First-principles data

At the r2SCAN on r2SCAN+rVV10 geometries level, one HCl molecule in a-SiO₂ (at one cell's bottleneck, in a ring of 8 Si and 8 O atoms, centred 2.03 Å from the nearest atom of the undisturbed glass, closest contact H to O 1.91 Å) (remark: not checked against measurements; a learned potential made the glass) shows a percolation barrier for permeation through the glass, measured from the free gas of 1.48 eV and an overall diffusion barrier along the optimal minimum-energy path (MEP) through the glass, referenced to the lowest-energy site of 1.70 eV.